Simulation summary

Compound & Space group & Case & Functional & Result & lab value \\
\hline
wurtzite aluminum nitride & #186 & -1.6% biaxial strain in the (0001) plane & mBJ & theoretical minimum direct band gap 5.839 eV & unstrained AlN (wurtzite, P63mc): band gap = 6.2 eV (300 K, direct) \\
NbMoN2 & #187 & - & PBEsol & a-axis lattice constant 2.895 Å; cell parameter along the c axis 11.22 Å; theoretical density 8.842 g/cm^3; mean nearest-neighbour (NN) spacing 2.175 Å; shortest bond length from N to its first coordination sphere 2.158 Å; d_max from N to its first coordination shell 2.208 Å & - \\